Computed values

With rev-vdW-DF2, we obtain for Ge1 S1 Se1 Sn1 (space group Pmc21) a reciprocal of the direction-averaged inverse hole effective mass of 0.341 m₀.